* product complex for the gas-phase abstraction reaction ReCl5 + SiCl3 → ReCl4 + SiCl4, quartet PES: r2SCAN-D4//ωB97X-D3(BJ) (ωB97X-V for some structures) (remark: not checked against measurements; strong spin-orbit coupling is left out) enthalpy at 298 K with respect to the infinitely separated reactants -191.3 kJ mol⁻¹
* reactant complex of the gas-phase insertion TaH3Cp2 + GeH2 → TaH2(GeH3)Cp2, 2S+1 = 1: ωB97X-D3(BJ) tantalum–hydrogen distance for the bond that the reaction cleaves 1.84 Å, Mayer bond order of the Ta–H bond broken in the reaction 0.58, Ta–Ge distance (bond formed in the reaction) 3.19 Å, Mayer bond index of the Ta-Ge bond that the reaction creates 0.43, Ge–H distance (bond formed in the reaction) 1.81 Å, Mayer bond index of the Ge-H bond that the reaction creates 0.37
* alpha-Al2O3 (R-3c, #167), zinc dopant on an aluminum site paired with the hydrogen interstitial (Zn_Al–H_i), overall spin moment 2 μB when the defect charge is +2, 1 μB when it is +1: DD-r2SCAN (remark: it has rearranged away from the named sites; such values missed their lab check) vertical photoluminescence energy for electron capture at charge +2 7.01 eV, E_opt (vertical), hole photoionization to the valence band from charge +2 3.13 eV
* diamond cubic Si (Fd-3m, #227), gold at a substitutional site paired with gallium at a substitutional site (AuSi–GaSi), overall spin moment 1 μB when the defect charge is -1, 0 μB when it is -2: HSE06 (remark: such barriers missed their lab check, and real ones can be far lower) classical barrier to electron trapping by the defect in charge state -1, from configuration-coordinate curves 0.02 eV, Marcus barrier for electron capture in charge state -1 0.02 eV, Marcus barrier for valence-band hole capture by the -2 charge state 1.72 eV
* bilayer of GaSe-type GaInSe2 (Se-In-Ga-Se from the bottom) on GaSe-type GaInSe2 (Se-Ga-In-Se from the bottom) in AbbA CbbC stacking, atomic planes listed from the bottom, A/B/C for anions and a/b/c for cations: HSE06-D3(BJ) on r2SCAN+rVV10 geometries (remark: not checked against measurements; sensitive to the layer spacing, which this method didn't relax) energy referenced to the AbbA BaaB stacking configuration -1.58 meV per unit cell
* hexagonal BN, beryllium dopant on a boron site (BeB), at the measured lattice, charge 0, spin 1/2, about C2v symmetry, nucleus: B with 3 N at 1.41 to 1.47 Å, 3.95 Å from the atom with the most spin, mean of 2 alike: HSE06 (remark: in a test radical the isotropic part was over 25% off the all-electron value) a_iso(¹¹B) -4.29 MHz, dipolar hyperfine coupling T of ¹¹B (A∥ = a_iso + 2T) -0.79 MHz
* solid Ru(C20H28) (C20H28 has SMILES CC(C)(C)C([c-]1cccc1)C([c-]1cccc1)C(C)(C)C), molecular crystal, space group P21212, 2 formula units per primitive cell, an ordered model of a disordered crystal: r2SCAN+rVV10//rev-vdW-DF2 (remark: the same calculation in rev-vdW-DF2 missed its lab check on differences between like compounds; melting and decomposition are ignored) decadic logarithm of the saturation pressure p_sat in Pa at 25 °C -5.7, decadic logarithm of the saturation pressure p_sat in Pa at 125 °C -0.3, decadic logarithm of the saturation pressure p_sat in Pa at 175 °C 1.5, decadic logarithm of the saturation pressure p_sat in Pa at 225 °C 2.9, sublimation temperature at 1 Torr vapor pressure 469 K
* tetragonal P42/nmc Hf0.5Zr0.5O2 with Sr and Ta substituting 6.25% and 12.5% of the cations, respectively, stress-free, Hf13Zr13Ta4Sr2O64 SQS supercell, one configuration: LDA (remark: not checked against measurements; the tetragonal cell is distorted, and is tetragonal only on average) mean electronic dielectric constant 5.43
* an extra Co atom in amorphous La2O3, charge +1, Fermi level at mid-gap, mean over cells' lowest sites: r2SCAN+rVV10 on r2SCAN geometries (remark: not checked against measurements; a learned potential made the glass; the glass settled further in some cells) incorporation energy with respect to bulk Co 0.12 eV, solution energy with a gas-phase Co atom as reference -4.77 eV
* GeSe (amorphous), reaction Ge-Se + NH3 → Ge-NH2 + H-Se of one molecule with one Ge-Se bond, one selected typical bond of 2.4 Å, first shell of 2 Se and 2 Ge around the attacked Ge and 2 Ge around the departing Se, whose bond angle is 96°: r2SCAN on r2SCAN+rVV10 geometries (remark: the same calculation in r2SCAN+rVV10 missed its lab check on reaction energies; a learned potential made the glass; other bonds change too; the attacked bond doesn't fully break) reaction energy relative to the gas-phase molecule and the pristine glass (negative = exothermic) 1.57 eV
* Be at the Σ5 (310)[001] symmetric tilt grain boundary in fcc Cu, one solute atom per 0.81 nm²: r²SCAN (remark: this method missed its lab check) segregation energy at the preferred site with respect to the substitutional position in bulk Cu (negative = exothermic) -0.51 eV
* Ge4Se3S (P-1), P on S's site, an ordered alloy: HSE06 nearest-neighbor P-Ge distance (charge state 0) 2.44 Å, off-centre displacement of the P atom at charge 0 0.20 Å, nearest-neighbor P-Ge distance (charge state -1) 2.44 Å, off-centre displacement of the P atom at charge -1 0.16 Å